Calculated properties

rev-vdW-DF2//r²SCAN+rVV10 gives Ge(100)-(2×1), with one H on each dimer atom, after replacing 0.8 H per nm² by Br (1.28 nm² cell) (remark: r2SCAN+rVV10 missed its lab check on level shifts) an E_vac(modified) − E_vac(unmodified), each relative to the potential deep in the slab of 0.28 eV.

GGA-PBEsol gives the band of the torsion of OH bonded to Si (one mode per cell) at the reacting site before the step Hf-O-H* + SiMe3(NMe2) → Hf-O-SiMe3* + HNMe2 (earlier: HfCl4 binds at O-H and loses Cl as HCl, then H2O replaces the grafted group's Cl with OH, releasing HCl (three times)) on α-cristobalite SiO2(101) with 4.9 single silanols per nm² (1.6 nm² cell) (remark: not checked against measurements) an IR intensity per cell from the dynamic dipole normal to the surface of 12 km/mol.

PBE0-D3(BJ)//ωB97X-D3(BJ) gives the gas-phase ligand exchange Cu(P(CH3)3)Cp + AlCl3 → Cu(P(CH3)3)Cl + AlCpCl2 (remark: not checked against measurements) a H(products) − H(reactants) at 298 K of -7.1 kJ/mol.

r²SCAN gives wz-GaN:Zn,Hf with 8.33% Zn and 8.33% Hf as percentages of all cation sites ((0001) film at 0% biaxial strain, one quasi-random Ga40Zn4Hf4N48 cell, lowest unconstrained path found for polarization reversal in 48 formula units) (remark: not checked against measurements) an activation barrier for ferroelectric switching of 97.9 meV per formula unit.

r²SCAN predicts that Bi diffusion along the coincidence interface of Cu(111) with bcc Ta(110) (matched at 14:10 surface cells, rotated by 10.2°, Ta strained by 3.1% and -2.7%) (remark: this method missed its lab check; an idealized interface) has a vacancy-mediated migration barrier of substitutional Bi on Cu sites along [-101], as an Bi–vacancy pair of 1.49 eV and a vacancy-mediated migration barrier of substitutional Bi on Cu sites along [1-21], as an Bi–vacancy pair of 1.49 eV.

harmonic transition-state theory on r²SCAN+rVV10//rev-vdW-DF2 predicts that the reaction Ir(CH2CHCHCH2)(Cp)* → Ir(CH2CHCHCH2)* + (Cp)* on Ir(211) precovered with 7.7 O per nm² (1.82 nm² cell) (remark: the same calculation in rev-vdW-DF2 missed its lab check on clean surfaces' barriers; the barrier may be too high, as the path starts above the reactants' lowest state; DFT didn't follow the whole path; may be too fast, as any rise to the separated fragments isn't counted) has a log10 kf(200 °C) in s⁻¹ of -4.9, a log10 kf(300 °C) in s⁻¹ of -1.9, a log10 kf(400 °C) in s⁻¹ of 0.2 and a common logarithm of the reaction probability per surface collision from the gas phase at 300 °C, layer blocking not included of 0.0.

ωB97M-V/C-PCM//B3LYP-D4 gives the aqueous cleavage of the Si-C bond of SiF3-CH2SiH3 (a cluster model of SiC or SiCO) by water (helped by NH3) (3 further explicit waters, etchant at 1 mol/L, associative path) (remark: this method missed its lab check) a largest free energy barrier at 25 °C measured from the reactants or any preceding minimum of 132.6 kJ/mol and a lg(k/s⁻¹) per bond from Eyring theory at 25 °C and c(etchant) = 1 mol/L of -10.4.

HSE06 ΔSCF on r²SCAN+rVV10 geometries predicts that a surface Y atom (bonded to 5 O, and to O of the adsorbate; 1.5 Å below the adsorbate-free surface's top heavy atom) beside reacted EtOH (split into C2H5O (on Y) and H (on O)) on surface-hydroxylated bixbyite-structured Y2O3(111) bearing 3.1 bridge-bonded OH per nm² (coverage 0.52 per nm²) (remark: its lab check passed, but had no case like this; other products may be lower; less sure for a transition metal in a compound) has an Y 3d5/2 BE shift from the substrate signal of 0.19 eV.

HSE06 band edges on the r²SCAN+rVV10 line-up predicts that a shorted capacitor of wurtzite Ga0.67Sc0.33N (0001) between Al-ended IrAl(001) electrodes (8 cation planes thick, ordered alloy with zigzag chains of the rarer cation, CsCl-type IrAl strained to fit the film, abrupt single-domain model) (remark: this method missed its lab check) has an electron SBH at the interface on the tail side of the polarization vector of 0.97 eV, an electron SBH at the interface on the head side of the polarization vector of 2.26 eV, a Φp (P pointing away from the interface) of 3.36 eV and a hole injection barrier at the electrode to which the polarization points of 2.07 eV.

transition-state theory with Eckart tunneling on r²SCAN-D4//ωB97X-D3(BJ) gives the gas-phase protolysis Co(CH2CHCH2)(CO)3 + H2O2 → Co(OOH)(CO)3 + CH3CHCH2 (remark: the same calculation in ωB97M-V missed its lab check on rates; needs a change of spin, so may be far slower; another path, which needs no crossing of spins, may set the rate) a log10(k∞/cm³ molecule⁻¹ s⁻¹) at 100 °C on the triplet surface of -31.4, a log10(k∞/cm³ molecule⁻¹ s⁻¹) at 200 °C on the triplet surface of -27.4, a log10(k∞/cm³ molecule⁻¹ s⁻¹) at 300 °C on the triplet surface of -24.8 and a log10(k∞/cm³ molecule⁻¹ s⁻¹) at 400 °C on the triplet surface of -22.9.

r²SCAN gives tantalum trialuminide (TaAl3) (I4/mmm, #139) (D022 structure, in biaxial tension in (110), equal strains in the plane, free along its normal) (remark: past the first instability in r2SCAN) a volumetric strain under a biaxial strain of 14% of 26.4 %, a volumetric strain under a biaxial strain of 16% of 30.5 %, a volumetric strain under a biaxial strain of 18% of 34.7 %, a volumetric strain under a biaxial strain of 20% of 38.9 %, a volumetric strain under a biaxial strain of 22% of 43.3 % and a volumetric strain under a biaxial strain of 24% of 47.7 %.

r²SCAN predicts that migration of the P interstitial in titanium disilicide (TiSi2) (Cmcm, #63) (at rest P takes a site of Si and pushes that atom out, at the highest saddle for diffusion along [001], P next to 4 Si and 4 Ti, host Si displaced off the lattice sites) has a d_min(P-Si) of 2.15 angstrom, a d_min(P-Ti) of 2.46 angstrom, a d(P–V_Si) with the vacancy at the nearest ideal Si site of 1.19 angstrom and a P jump distance of 1.91 angstrom.

rev-vdW-DF2 predicts that Cl transfer to the surface (SiH3Cl* → SiH3* + Cl*) on the Si-terminated NbSi2(10-12) slab with a preadsorbed F layer of 16.3 atoms nm⁻² (1.53 nm² cell) (remark: the layer has a lower arrangement that the search missed; the barrier may be too high, as the path starts above the reactants' lowest state; the saddle has no imaginary mode on a rigid slab; the surface itself rearranges; the layer rearranges into a higher form than its reference, and a lower one may exist; may include a further rebuilding of the surface) has a length of the breaking Si-Cl bond in the transition state of 2.72 angstrom, a net Bader charge of the adsorbate at the transition state of -0.30 e and a ZPE correction to the forward barrier of 0.03 eV.

r²SCAN+rVV10 gives w-ZnO with 2.08% Ce and 2.08% compensating vacancies on the cation sublattice (stress-free, one quasi-random Zn46CeO48 cell, single domain) (remark: this method missed its lab check) a piezoelectric charge constant d33 of 12.6 pm/V, a piezoelectric charge constant d31 of -5.9 pm/V, a piezoelectric charge constant d15 of -11.2 pm/V and an effective piezoelectric coefficient d33,f of a clamped film along c of 6.73 pm/V.

RPBE//rev-vdW-DF2 predicts that the reaction Hf(CH3)(NH2)Cp2* + H* → Hf(NH2)Cp2* + CH4* on Hf/N-terminated HfN(100) has a barrier height from the separately adsorbed reactants of 1.28 eV.

harmonic transition-state theory on r²SCAN+rVV10//rev-vdW-DF2 gives (CH3)2NNH2* → N(CH3)2* + NH2* on CH2CHCH2-precovered Mo(110) (2.7 CH2CHCH2/nm²) (1.12 nm² cell) (remark: the same calculation in rev-vdW-DF2 missed its lab check on clean surfaces' barriers; the layer rearranges into a higher form than its reference, and a lower one may exist; any barrier to entering the layer is left out; may be too fast, as any rise to the separated fragments isn't counted) a common logarithm of the reaction probability per surface collision from the gas phase at 300 °C, layer blocking not included of 0.0.

HSE06-D3(BJ)//r²SCAN+rVV10 predicts that the reaction Cl* + H* → HCl(g) (recombinative desorption) at two bonded surface atoms (Al-Cl and Sb-H) on otherwise adsorbate-free AlSb(110) surface (1.61 nm² cell) (remark: r2SCAN+rVV10 missed its lab check on barriers) has an Ea of 1.52 eV, a reverse reaction barrier relative to the adsorbed product state of 0.25 eV and an overall activation energy, largest rise from any state to a later one, with desorption included of 1.71 eV.

G0W0@ωB97X-D3(BJ)//ωB97X-D3(BJ) gives gaseous MnO3Cl (name: chlorotrioxomanganese) (remark: not checked against measurements) a binding energy of the occupied level numbered 7 from the HOMO, degenerate sets counted once of 16.9 eV, a binding energy of the occupied level numbered 8 from the HOMO, degenerate sets counted once of 25.7 eV, a binding energy of the occupied level numbered 9 from the HOMO, degenerate sets counted once of 30.1 eV and a binding energy of the occupied level numbered 10 from the HOMO, degenerate sets counted once of 30.7 eV.

RPBE on r²SCAN+rVV10 geometries gives a shorted thin-film capacitor of wurtzite-structured Al0.67Sc0.33N(0001) with Ti-terminated TiN(111) as top and bottom electrodes (8 cation planes thick, ordered alloy with zigzag chains of the rarer cation, rock-salt TiN strained to fit the film, single domain, with Si in place of all the outermost cations at its top interface) (remark: not checked against measurements; the electrode is strained by up to 5.6%; an interface reacted; carriers spilled into the film in r2SCAN+rVV10, so barriers and fields reflect a pinned band edge, not the interface; such voltages were far off in lab checks, mostly with the wrong sign) a built-in voltage Vbi (top minus bottom electron barrier, D = 0) of -0.45 V.

r²SCAN gives an O atom (bonded to 2 In and 2 Zn; 3.31 Å from the defect) at an O vacancy (charge +2; the missing O was bonded to 2 In and 1 Zn; nearest metals Zn at 2.3 Å, In at 2.3 Å, In at 2.5 Å, Zn at 3.0 Å and Zn at 3.1 Å) in amorphous indium-zinc oxide (5:1 In:Zn) (remark: not checked against measurements; a learned potential made the glass; without the cell's charged background, about 0.2 eV higher per unit of positive charge; with the core hole its sign may differ) an initial-state ΔBE(O 1s) vs. the O mean in the defect-free film of 0.14 eV and an initial-state ΔBE(O 1s) vs. the same atom without the defect of 0.38 eV.

r²SCAN+rVV10 gives one W atom on free-standing monolayer 1H-MoS2 with one S vacancy in the upper face, at 6% biaxial tension (at the transition state for passing through) a height above the mid-plane of the sheet of -1.12 angstrom, a Bader effective charge of W, positive for electron loss of 0.96 e, a Hirshfeld-partitioned spin magnetization on W of 0.31 μB and a total magnetization of 2 μB.

r²SCAN gives one additional Ir atom in a densified amorphous SiO2 network (charge 0, mean over cells' lowest sites) (remark: this method missed its lab check; the glass is a bond-switching model) a dNN of Ir of 1.93 angstrom.

rev-vdW-DF2 predicts that the band of the rock of CH3 bonded to Si (mixed with the antisymmetric Si-C stretch of CH3 bonded to Si; the 3rd highest in wavenumber of 3 such; 2 modes per cell) at the reacting site after the step O-H* + SiMe3(NMe2) → O-SiMe3* + HNMe2 on In2O3(111) (bixbyite, hydroxylated, 3.4 bridging OH/nm²) (1.8 nm² cell) (remark: such values missed their lab check in r2SCAN+rVV10; the product may have lower forms) has an ω_harm (intensity-weighted mean) of 656 cm-1.

DD-PBE0 on HSE06 geometries predicts that the B-Mg pair (B_{Si}–Mg_{Si}) in 4H-carborundum (4H polytype, charge 0, spin 3/2, on the quasi-cubic site of Si and the quasi-cubic site of Si, about C1 symmetry, nucleus: C with 3 Si at 1.85 to 1.87 Å and 1 Mg at 2.15 Å, 3.63 Å from the atom with the most spin) (remark: the ground state is unsure) has an isotropic HFCC for ¹³C of 10.1 MHz, a b(¹³C) (where A∥ = a + 2b) of 11.6 MHz and a Voronoi spin population of the atom of 0.371 electrons.